First-principles data

B2GP-PLYP-D3(BJ)//ωB97X-D3(BJ) gives gaseous AlCl(NCO) (name: chloro(isocyanato)aluminium) (remark: not checked against measurements) a vertical ionization energy of 8.72 eV, an adiabatic IP of 7.69 eV, an EA_v of 1.74 eV, an EA_ad of 2.28 eV and a vertical detachment energy of the anion of 2.82 eV. PBE0-D3(BJ)//ωB97X-D3(BJ) gives gaseous Sn(NEtMe) (name: (ethylmethylamido)tin) (remark: not checked against measurements) a vertical ionization energy of 6.31 eV, an adiabatic IP of 6.11 eV, an EA_v of 0.55 eV, an EA_ad of 0.73 eV and a vertical detachment energy of the anion of 0.96 eV. PBE0-D3(BJ)//ωB97X-D3(BJ) gives gaseous SnHBr3 (name: tribromohydridotin) (remark: not checked against measurements) a vertical ionization energy of 10.36 eV, an adiabatic IP of 9.95 eV, an EA_v of 0.88 eV, an EA_ad of 2.12 eV and a vertical detachment energy of the anion of 3.15 eV. B2GP-PLYP-D3(BJ)//ωB97X-D3(BJ) gives gaseous HfH2Cl (name: chlorodihydridohafnium) (remark: not checked against measurements) a vertical ionization energy of 7.91 eV, an adiabatic IP of 7.40 eV, an EA_v of 0.72 eV, an EA_ad of 0.70 eV and a vertical detachment energy of the anion of 1.03 eV. ωB97M-V//ωB97X-D3(BJ) gives gaseous TiCl3(NEtMe) (name: trichloro(ethylmethylamido)titanium) (remark: not checked against measurements) a vertical ionization energy of 9.32 eV, an EA_v of 1.72 eV, an EA_ad of 2.32 eV and a vertical detachment energy of the anion of 2.73 eV. CCSD(T)//ωB97X-D3(BJ) gives gaseous SiCl2(OiPr) (name: dichloro(isopropoxo)silicon) (remark: not checked against measurements) a vertical ionization energy of 8.39 eV, an adiabatic IP of 7.02 eV, an EA_v of 1.36 eV, an EA_ad of 2.59 eV and a vertical detachment energy of the anion of 3.56 eV. ωB97M-V//ωB97X-D3(BJ) predicts that gaseous Si(NMe2)2(OiPr) (name: bis(dimethylamido)(isopropoxo)silicon) (remark: not checked against measurements) has a vertical ionization energy of 6.60 eV, an adiabatic IP of 5.05 eV, an EA_v of 0.37 eV, an EA_ad of 1.28 eV and a vertical detachment energy of the anion of 1.91 eV. r²SCAN-D4//ωB97X-D3(BJ) gives gaseous InEt(hmds) (name: (bis(trimethylsilyl)amido)(ethyl)indium) (remark: not checked against measurements) a vertical ionization energy of 6.61 eV, an adiabatic IP of 5.65 eV, an EA_v of 1.13 eV, an EA_ad of 1.78 eV and a vertical detachment energy of the anion of 2.10 eV.